| Crystal | Space group | Theory | Result |
|---|---|---|---|
| TiPtZn intermetallic | P63/mmc | DFT (r2SCAN) | size of the spin moment per titanium atom with spin-orbit interaction included 0.39 Bohr magnetons |
| potassium plutonium oxide (K4PuO5) | P-1 | r2SCAN+U | size of the spin moment per plutonium atom with spin-orbit interaction included 1.90 Bohr magnetons; net μ_spin (SOC) 1.88 μB per formula unit |
| potassium palladium uranium telluride (K2Pd2UTe4) | C2/m | r2SCAN+rVV10 | size of the spin moment per uranium atom with spin-orbit interaction included 1.82 Bohr magnetons; net μ_spin (SOC) 0.02 μB per formula unit |
| thallium strontium titanium bromide (TlSrTiBr6) | Cc | r2SCAN+U+rVV10 | size of the spin moment per titanium atom with spin-orbit interaction included 0.88 Bohr magnetons; net μ_spin (SOC) 1.00 μB per formula unit |